First-principles data

formula	symmetry	case	theory	remark	result
Ti5Ga3O	P63/mcm	-	r2SCAN	the magnetic order is undecided	largest atom-resolved magnetic moment 0.34 μB; saturation magnetization 0.00 T; modulus of the electron spin polarization P(E$_{F}$) 0.00 %; E(lowest non-FM order) − E(FM) -3 meV per magnetic atom
FePd7	I4/mmm	(112) surface	r2SCAN	-	specific surface energy 1.76 J/m²